Computed values

compound & theory & remark & work of separation [J/m²] \\
\hline
GaSe (0001) [P6$_3$/mmc] with a hexagonal Ti (0001) overlayer & r2SCAN+rVV10 & this method failed a lab check: work of separation & 2.04 \\